rev-vdW-DF2 run on H2O2 on Co(0001) (remark: this method missed its lab check on binding energies; some starts fell apart, so it may be short-lived) finished: adsorption Gibbs free energy ΔG_ads(T, p) at T = 200 °C and p = 10 Pa, harmonic approximation = 0.52 eV, adsorption Gibbs free energy ΔG_ads(T, p) at T = 300 °C and p = 10 Pa, harmonic approximation = 0.74 eV, adsorption Gibbs free energy ΔG_ads(T, p) at T = 400 °C and p = 10 Pa, harmonic approximation = 0.96 eV
HSE06 ΔSCF on r²SCAN+rVV10 geometries run on hydroxylated monoclinic ZrO2(-111), with 4.5 bridging OH per nm², surface O atom (bonded to 2 H and Zr; donating an H bond to I; 1.0 Å above the adsorbate-free surface's top heavy atom) beside reacted HI (split into I (on Zr) and H (on O)), coverage 0.75 per nm² (remark: its lab check passed, but had no case like this; other products may be lower) finished: E_B(O 1s) (adsorbate-free surface E_vac = 0, calibrated to one experimental line) = 538.33 eV, O 1s chemical shift referenced to the substrate's own O 1s line = 3.69 eV